First-principles data

cubic Cu2Si (space group Fm-3m, cubic)
functional: GGA-PBEsol
bulk modulus: 134 GPa

monoclinic LuYSi2O7 (space group C2, monoclinic)
functional: GGA-PBEsol
bulk modulus: 148 GPa

tetragonal AuNbHf2 (space group P4/mmm, tetragonal)
functional: GGA-PBEsol
bulk modulus: 148 GPa

tetragonal Mo3TiTa2 (space group P4/mmm, tetragonal)
functional: GGA-PBEsol
bulk modulus: 223 GPa

orthorhombic Zn3BeS2TeSe (space group Amm2, orthorhombic)
functional: GGA-PBEsol
bulk modulus: 69 GPa

rhombohedral ZnCd2CaTe4 (space group R3m, rhombohedral)
functional: HISS
remark: doubtful: the cell is unstable against strain in DFT
bulk modulus: 39 GPa

hexagonal Zn2GaLa2Ge (space group P-6m2, hexagonal)
functional: GGA-PBEsol
bulk modulus: 71 GPa

rhombohedral TlLiKSb (space group R3m, rhombohedral)
functional: GGA-PBEsol
bulk modulus: 18 GPa